{"compound": "clean palladium (111) surface", "system": "ordered monolayer of the thiol C6H6S (R-SH → RS* + ½ H2, R = phenyl), 4.36 molecules/nm², 2 per cell", "method": "rev-vdW-DF2", "remark": "r2SCAN+rVV10's magnetism here may be an artefact", "average number of bonds anchoring the adsorbate to the surface [per molecule]": 3, "average adsorbate–substrate bond length d(S–Pd) [angstrom]": 2.33}